According to rVV10, a Fe-for-In substitution (Fe_In) in InSiTe3 in P-31m (substituted fraction x = 1/6) has a calculated highest occupied to lowest unoccupied eigenvalue gap of 0.000 eV.
At the DFT (LDA) level, a neutral vacant Se site (Va_Se) (site 3 of 3) in a sheet of V2Se3 (30-atom host supercell) shows a calculated highest occupied to lowest unoccupied eigenvalue gap of 0.000 eV.